Simulation summary

We ran AM05 on L12 Pd$_{3}$Pt (remark: doubtful) and found that its electronic density of states near the Fermi level (within about 0.4 eV) is 1.611 states/eV per atom.

When Ti2VC3 (Immm) is calculated with PBEsol, the electronic density of states near the Fermi level (within about 0.4 eV) is 0.318 states/eV per atom, the ħω_p (directional average) is 4.657 eV, the direction-averaged ρλ is 11.34 10⁻¹⁶ Ω m² and the mixing energy relative to TiC and VC in the Fm-3m structure is -4.583 meV atom⁻¹.

When CdI2-type platinum(IV) selenide is calculated with SCAN (remark: doubtful: the average over energy may be far from the value at the Fermi level itself, and can even change the other way), the electronic density of states near the Fermi level (within about 0.4 eV) is 0.187 states/eV per atom.

When iron-site copper in cubic NaFe$_{4}$Sb$_{12}$ (Im-3) (site fraction 1/8) is calculated with PBEsol, the electronic density of states near the Fermi level (within about 0.4 eV) is 0.652 states/eV per atom, the spin polarization P close to the Fermi level is -34.33 %, the M$_{tot}$ per cell is 2.913 μ_B and the maximum spin magnetic moment on a single atom is 0.778 μ_B.

When Ge substituting for Al in Co2FeAl (P4/mmm) (25% Ge) is calculated with RPBE, the electronic density of states near the Fermi level (within about 0.4 eV) is 0.430 states/eV per atom, the spin polarization P close to the Fermi level is -9.52 %, the M$_{tot}$ per cell is 20.89 μ_B and the maximum spin magnetic moment on a single atom is 2.906 μ_B.

When rhombohedral IrPt (R-3m) is calculated with r2SCAN, the electronic density of states near the Fermi level (within about 0.4 eV) is 1.259 states/eV per atom.

When tetragonal ordered Ta$_{0.75}$Nb$_{0.25}$SiC$_{2}$ (I-4m2) is calculated with PBEsol, the electronic density of states near the Fermi level (within about 0.4 eV) is 0.523 states/eV per atom and the mixing energy relative to NbSiC$_{2}$ and TaSiC$_{2}$ in the P-4m2 structure is -0.267 meV atom⁻¹.

When orthorhombic TaNbCN (Pmm2) is calculated with r2SCAN+SOC, the electronic density of states near the Fermi level (within about 0.4 eV) is 0.497 states/eV per atom.

We ran TPSS on hexagonal SrGa$_{2}$ (strontium digallide) (P6/mmm) and found that its electronic density of states near the Fermi level (within about 0.4 eV) is 0.427 states/eV per atom.

We ran r2SCAN on L12-ordered Au$_{3}$Ag and found that its electronic density of states near the Fermi level (within about 0.4 eV) is 0.273 states/eV per atom.

When SrLaSn8 (Amm2) is calculated with r2SCAN, the electronic density of states near the Fermi level (within about 0.4 eV) is 0.461 states/eV per atom.

When the neutral zirconium vacancy (next to 6 Se) in trigonal Zr$_{2}$Pt$_{3}$S$_{3}$Se$_{7}$ (P3m1) (45-atom simulation cell) is calculated with LDA, the electronic density of states near the Fermi level (within about 0.4 eV) is 0.308 states/eV per atom.

We ran SCAN on hexagonal close-packed rhenium and found that its electronic density of states near the Fermi level (within about 0.4 eV) is 0.772 states/eV per atom.

When a neutral iridium-on-indium antisite defect (11-fold site) in tetragonal LaIrIn$_{5}$ (P4/mmm) (28-atom simulation cell) is calculated with optB88-vdW, the electronic density of states near the Fermi level (within about 0.4 eV) is 0.429 states/eV per atom.

We ran PBEsol on nitrogen-site oxygen (site 1 of 2) in orthorhombic Zr$_{2}$TiN$_{3}$ (Immm) (dopant: O, 6.67%) and found that its electronic density of states near the Fermi level (within about 0.4 eV) is 0.389 states/eV per atom.

When rhombohedral Sn$_{2}$CGe (R3m) is calculated with PBEsol, the electronic density of states near the Fermi level (within about 0.4 eV) is 0.215 states/eV per atom.

When orthorhombic TaPt$_{3}$ (Pmmn) is calculated with MS2, the electronic density of states near the Fermi level (within about 0.4 eV) is 0.541 states/eV per atom.

When tantalum-site niobium in hexagonal TaMoS$_{4}$ (P-6m2) (site fraction 1/4) is calculated with PBE+D3(BJ) (remark: doubtful), the electronic density of states near the Fermi level (within about 0.4 eV) is 0.337 states/eV per atom.

We ran PBE on tetragonal LaRu$_{2}$Si$_{2}$ (I4/mmm) and found that its electronic density of states near the Fermi level (within about 0.4 eV) is 0.480 states/eV per atom.

We ran LDA on the neutral nitrogen vacancy in tetragonal Hf$_{5}$CN$_{4}$ (I4/m) (30-atom simulation cell) and found that its electronic density of states near the Fermi level (within about 0.4 eV) is 0.284 states/eV per atom.

When nickel-site palladium (next to 8 Ni and 4 Pt) in tetragonal FePt$_{2}$Ni$_{5}$ (P4/mmm) (dopant: Pd, 10%) is calculated with LDA, the electronic density of states near the Fermi level (within about 0.4 eV) is 1.292 states/eV per atom, the spin polarization P close to the Fermi level is -32.93 %, the M$_{tot}$ per cell is 12.35 μ_B and the maximum spin magnetic moment on a single atom is 2.799 μ_B.

When W substituting for Zr (next to 6 Ge and 4 Si) in ZrTiSi2Ge2 (P2) (1 in 4) is calculated with SCAN, the electronic density of states near the Fermi level (within about 0.4 eV) is 0.282 states/eV per atom.

When trigonal TaMoSSe$_{3}$ (P3m1) is calculated with LDA (remark: doubtful), the electronic density of states near the Fermi level (within about 0.4 eV) is 0.373 states/eV per atom.

When Ga substituting for Pt (4-fold site) in Pt2HgSe3 (P-3m1) (1 in 12) is calculated with r2SCAN, the electronic density of states near the Fermi level (within about 0.4 eV) is 0.182 states/eV per atom.

When titanium-site vanadium in trigonal HfTi$_{2}$N$_{3}$ (P-3m1) (site fraction 1/8) is calculated with optB88-vdW, the electronic density of states near the Fermi level (within about 0.4 eV) is 0.380 states/eV per atom, the spin polarization P close to the Fermi level is 1.76 %, the M$_{tot}$ per cell is 0.432 μ_B and the maximum spin magnetic moment on a single atom is 0.561 μ_B.

We ran PBE on a neutral Nb-on-Ta antisite in TaNbC (P3m1) (27-atom cell) and found that its electronic density of states near the Fermi level (within about 0.4 eV) is 0.379 states/eV per atom.

We ran PBEsol on nickel-site gallium (site 3 of 3) in orthorhombic Fe$_{3}$Co$_{4}$Ni$_{5}$ (Pmmm) (dopant: Ga, 20%) and found that its electronic density of states near the Fermi level (within about 0.4 eV) is 0.953 states/eV per atom, its spin polarization P close to the Fermi level is -49.59 %, its M$_{tot}$ per cell is 15.86 μ_B and its maximum spin magnetic moment on a single atom is 2.684 μ_B.

When a neutral silicon-on-cobalt antisite defect in fluorite-type cobalt disilicide (24-atom simulation cell) is calculated with BLYP, the electronic density of states near the Fermi level (within about 0.4 eV) is 0.248 states/eV per atom.

We ran PBEsol on tetragonal RbAu$_{4}$In$_{2}$ (I4/mcm) and found that its electronic density of states near the Fermi level (within about 0.4 eV) is 0.362 states/eV per atom.

When antimony-site tellurium in CuPt-ordered InAs$_{0.5}$Sb$_{0.5}$ (R3m) (site fraction 1/7) is calculated with PBEsol, the electronic density of states near the Fermi level (within about 0.4 eV) is 0.143 states/eV per atom.

When nitrogen-site oxygen (site 2 of 6) in trigonal HfZr$_{2}$Ti$_{3}$N$_{6}$ (P3m1) (dopant: O, 4.17%) is calculated with PBE, the electronic density of states near the Fermi level (within about 0.4 eV) is 0.380 states/eV per atom.

When arsenic-site nitrogen (next to 3 Ga and 1 In) in rhombohedral ordered In$_{0.25}$Ga$_{0.75}$As$_{0.5}$Sb$_{0.5}$ (R3m) (dopant: N, 12.5%) is calculated with r2SCAN, the electronic density of states near the Fermi level (within about 0.4 eV) is 0.101 states/eV per atom.